Computed values

* hydrolytic transition state of the Zn-S bond of cluster Zn(OH)(H2O)2-SH (ZnS model) in water, 3 further explicit waters, in pure water, hydrolysis; at this point: Zn-O forms and Zn-S breaks: ωB97M-V/SMD//B3LYP-D4 Zn-S Wiberg bond order (bond to the leaving group) 0.07, intrinsic atomic orbital charge on the central Zn 1.54 e, intrinsic atomic orbital charge on the leaving S -0.84 e, Zn-O Wiberg bond order (forming bond) 0.13